DFT results

compound	space group	method	result
In5CoYb	P4/mmm, no. 123	DFT (r2SCAN)	5s orbital population per In atom (occupied states) 1.0; In 5s-band center vs. EF (occupied states) -5.66 eV; 5p orbital population per In atom (occupied states) 2.0; In 5p-band center vs. EF (occupied states) -3.23 eV
PdBaSb	P-6m2, no. 187	r2SCAN+rVV10	5p orbital population per Sb atom (occupied states) 4.2; Sb 5p-band center vs. EF (occupied states) -2.05 eV